- Al₉Cu₃Y₂ [C2/c]: r2SCAN electrons per atom (filled shells, Y 4d) 2.6, band centre from the Fermi level (filled shells, Y 4d) -2.53 eV, electrons per atom (filled shells, Cu 3d) 9.7, band centre from the Fermi level (filled shells, Cu 3d) -4.46 eV, electrons per atom (filled shells, Al 3p) 2.2, band centre from the Fermi level (filled shells, Al 3p) -4.12 eV
- Nb₂NiS₅ [Cmcm]: r²SCAN+rVV10 electrons per atom (filled shells, Ni 3d) 8.7, band centre from the Fermi level (filled shells, Ni 3d) -2.39 eV, electrons per atom (filled shells, Nb 4d) 3.9, electrons per atom (filled shells, S 3p) 4.4, band centre from the Fermi level (filled shells, S 3p) -3.58 eV
- HfRu₂Sc [P4/mmm]: r2SCAN electrons per atom (filled shells, Sc 3d) 1.8, band centre from the Fermi level (filled shells, Sc 3d) -1.91 eV, electrons per atom (filled shells, Hf 5d) 2.9, band centre from the Fermi level (filled shells, Hf 5d) -2.31 eV, electrons per atom (filled shells, Ru 4d) 7.5, band centre from the Fermi level (filled shells, Ru 4d) -1.96 eV
- C5H12N2O [C2/c]: r²SCAN+rVV10 electrons per atom (filled shells, C 2p) 2.9, band centre from the valence band top (filled shells, C 2p) -5.30 eV, electrons per atom (filled shells, H 1s) 0.7, band centre from the valence band top (filled shells, H 1s) -5.20 eV, electrons per atom (filled shells, O 2p) 4.7, band centre from the valence band top (filled shells, O 2p) -2.75 eV
- La₃O₁₆SrV₄ [P4̄m2]: r2SCAN electrons per atom (filled shells, La 5d) 1.1, band centre from the Fermi level (filled shells, La 5d) -2.33 eV, electrons per atom (filled shells, La 4f) 0.2, band centre from the Fermi level (filled shells, La 4f) -1.42 eV, electrons per atom (filled shells, V 3d) 2.9, band centre from the Fermi level (filled shells, V 3d) -2.75 eV
- BaS₆Sc₄ [Cmcm]: r2SCAN electrons per atom (filled shells, Ba 5p) 6.0, band centre from the Fermi level (filled shells, Ba 5p) -13.77 eV, electrons per atom (filled shells, Sc 3d) 1.8, electrons per atom (filled shells, S 3p) 4.9, band centre from the Fermi level (filled shells, S 3p) -4.53 eV
- Mg₅SbY₆ [Cmmm]: r2SCAN electrons per atom (filled shells, Y 4d) 2.5, band centre from the Fermi level (filled shells, Y 4d) -1.26 eV, electrons per atom (filled shells, Sb 5s) 1.5, band centre from the Fermi level (filled shells, Sb 5s) -9.92 eV, electrons per atom (filled shells, Sb 5p) 3.9, band centre from the Fermi level (filled shells, Sb 5p) -3.21 eV
- C₅H₄INO [Pna2₁]: r²SCAN+rVV10 electrons per atom (filled shells, N 2p) 3.5, band centre from the valence band top (filled shells, N 2p) -4.50 eV, electrons per atom (filled shells, I 5p) 4.9, band centre from the valence band top (filled shells, I 5p) -1.64 eV
- In₂Ni₂Y [P4/nmm]: r2SCAN electrons per atom (filled shells, Y 4d) 2.0, band centre from the Fermi level (filled shells, Y 4d) -2.20 eV, electrons per atom (filled shells, Ni 3d) 8.9, band centre from the Fermi level (filled shells, Ni 3d) -1.61 eV, electrons per atom (filled shells, In 5s) 1.2, band centre from the Fermi level (filled shells, In 5s) -6.05 eV
- Zr3NbFe8 [R3m]: r2SCAN electrons per atom (filled shells, Zr 4d) 3.2, band centre from the Fermi level (filled shells, Zr 4d) -2.43 eV, electrons per atom (filled shells, Nb 4d) 4.3, band centre from the Fermi level (filled shells, Nb 4d) -2.49 eV, electrons per atom (filled shells, Fe 3d) 6.7, band centre from the Fermi level (filled shells, Fe 3d) -2.63 eV
- Zr2Ti4Ga3N3 [C2/c]: r2SCAN electrons per atom (filled shells, Zr 4d) 2.8, band centre from the Fermi level (filled shells, Zr 4d) -2.77 eV, electrons per atom (filled shells, Ti 3d) 2.7, band centre from the Fermi level (filled shells, Ti 3d) -2.70 eV, electrons per atom (filled shells, Ga 4s) 1.1, band centre from the Fermi level (filled shells, Ga 4s) -7.01 eV
- SrAu2Zn3 [P6/mmm]: r2SCAN electrons per atom (filled shells, Au 5d) 9.8, band centre from the Fermi level (filled shells, Au 5d) -4.98 eV, electrons per atom (filled shells, Zn 3d) 10, band centre from the Fermi level (filled shells, Zn 3d) -7.65 eV